First-principles data

Formula  System  Theory  Remark  Result
Cl-transfer step from adsorbed SiHCl2 to the Rh(100) surface, SiHCl2* → SiHCl* + Cl*  -  rev-vdW-DF2  not checked against measurements  reaction energy (each species adsorbed separately) -0.86 eV
β-Si3N4(0001) slab covered with 6.0 F/nm² and 6.0 NH/nm²  etch step (*N)2(*NH)SiF + CH3F(g) → (*N)2SiF2 + *NH(CH3) (CH3F breaking the Si-N back bond (to *NH)), A_cell = 1.50 nm²  HSE06-D3(BJ)//r2SCAN+rVV10 with a CCSD(T) cluster correction  not checked against measurements; the path runs on past a lower adduct  reaction energy (from the separated reactants to the product) 2.05 eV